{"compound": "C2H5(ads) → CH3CH(ads) + H(ads) on Al-terminated RuAl(100)", "method": "r2SCAN+rVV10//rev-vdW-DF2", "remark": "not checked against measurements", "reaction energy (each species adsorbed separately) [eV]": 1.10}
{"compound": "reaction Ru(dmbd)* + O* → Ru(CH3C(CH)C(CH2)CH3)* + OH* on Ru(10-15)", "system": "dmbd: 2,3-dimethylbutadiene", "method": "RPBE//rev-vdW-DF2", "remark": "this method puts whole depositions too far uphill", "reaction energy (each species adsorbed separately) [eV]": 0.21}
{"compound": "conversion of adsorbed MoO2Br2 and adsorbed hydrogen into adsorbed MoO2Br and adsorbed HBr on Mo(110)", "method": "optB88-vdW//rev-vdW-DF2", "remark": "this method puts whole depositions too far uphill", "reaction energy (each species adsorbed separately) [eV]": 2.32}
{"compound": "reaction Ti(N(CH3)2)2* + H* → Ti(N(CH3)2)* + HN(CH3)2* on N/Ti-terminated TiN(100)", "method": "optB88-vdW//rev-vdW-DF2", "remark": "this method puts whole depositions too far uphill", "reaction energy (each species adsorbed separately) [eV]": 1.16}
{"compound": "m-ZrO2(-111) hydroxylated with 4.5 bridging OH nm⁻²", "system": "reaction O-H* + Mo(C6H6)2 → O-Mo(C6H6)(C6H6·H)*, in-plane cell area 1.33 nm²", "method": "rev-vdW-DF2//r2SCAN+rVV10", "remark": "not checked against measurements; a structure isn't fully relaxed", "reaction energy (from the separated reactants to the adsorbed products) [eV]": 0.09}
{"compound": "SiBr2Cl2(a) → SiBr2Cl(a) + Cl(a) step on the C49-TiSi2(021) slab terminated by Si (bulk cell with a < c < b)", "method": "r2SCAN+rVV10//rev-vdW-DF2", "remark": "not checked against measurements", "reaction energy (each species adsorbed separately) [eV]": -1.34}
{"compound": "unpassivated Co(0001) surface", "system": "reaction MoCl4* → MoCl3* + Cl* (further dissociation; following MoCl5 → MoCl4* + Cl*; the grafted Mo is bonded to seven Co of the surface), in-plane supercell area 0.84 nm²", "method": "rev-vdW-DF2//r2SCAN+rVV10", "remark": "not checked against measurements; its electronic state is in doubt", "reaction energy [eV]": 0.25}
{"compound": "the reaction AlBr3* → AlBr2* + Br* on Al-terminated Al3Ta(110)", "method": "RPBE//rev-vdW-DF2", "remark": "this method puts whole depositions too far uphill", "reaction energy (each species adsorbed separately) [eV]": 0.22}
{"compound": "AlF2(ads) → AlF(ads) + F(ads) on Al-terminated Al3Ti(110)", "method": "r2SCAN+rVV10//rev-vdW-DF2", "remark": "this method puts whole depositions too far uphill", "reaction energy (each species adsorbed separately) [eV]": 0.59}
{"compound": "bare W(110) slab", "system": "reaction Mo(NtBu)2(NMe2)2 → Mo(NtBu)2(NMe2)* + NMe2* (Mo(NtBu)2(NMe2)2 = bis(tert-butylimido)bis(dimethylamido)molybdenum) at a full inhibitor layer of trimethoxy(propyl)silane (bound by Si(nPr)(OMe)3 → SiC5H13O2* + CH2O* + ½ H2; 2.0 per nm²), in-plane cell area 1.48 nm²", "method": "optB88-vdW//r2SCAN+rVV10", "remark": "not checked against measurements; a product has no bond to the surface, and might desorb; the inhibitors move aside, over an unknown barrier", "reaction energy (from the separated reactants to the adsorbed products) [eV]": 0.64}
{"compound": "cleavage of hydrogen from surface-bound N(CH3)2, with CH3NCH2 and H both staying adsorbed, on θ-CuAl2(001) terminated by aluminum", "method": "optB88-vdW//rev-vdW-DF2", "remark": "not checked against measurements", "reaction energy (each species adsorbed separately) [eV]": -0.31}
{"compound": "the reaction CH3C(N)NC* → CH3CN* + CN* on Al/Co-terminated CoAl(110)", "method": "r2SCAN+rVV10//rev-vdW-DF2", "remark": "not checked against measurements; the energy of spin polarization is rev-vdW-DF2's; the program warned about an electronic state; the slab's lower magnetic state isn't used", "reaction energy (each species adsorbed separately) [eV]": -0.66}
{"compound": "Si28B6P4O75 model of BPSG with three B and two P for every 14 Si", "system": "reaction B-O + HCl → B-Cl + H-O of one molecule with one B-O bond, one typical site, d(B–O) = 1.38 Å, ∠B–O–P = 142°, attacked B coordination 3 O, leaving O coordination 1 B + 1 P", "method": "rev-vdW-DF2 on r2SCAN+rVV10 geometries", "remark": "the same calculation in r2SCAN+rVV10 missed its lab check on reaction energies; the glass is a bond-switching model", "reaction energy (from the free gas and the empty glass, negative if favourable) [eV]": 0.63}
{"compound": "reaction Al(N(CH3)2)2(CH3)* → Al(N(CH3)2)2* + CH3* on Al-terminated γ-TiAl(110)", "method": "optB88-vdW//rev-vdW-DF2", "remark": "this method puts whole depositions too far uphill", "reaction energy (each species adsorbed separately) [eV]": 0.36}
{"compound": "hfac ligand transfer from BHOC(CF3)(CHC(CF3)(O))* to the Rh(211) surface to give BH*", "system": "hfac: hexafluoroacetylacetonate", "method": "rev-vdW-DF2", "remark": "not checked against measurements", "reaction energy (each species adsorbed separately) [eV]": 0.03}
{"compound": "SiHCl2(ads) → SiHCl(ads) + Cl(ads) on Si-terminated Mo5Si3(110)", "method": "rev-vdW-DF2", "remark": "not checked against measurements", "reaction energy (each species adsorbed separately) [eV]": -0.21}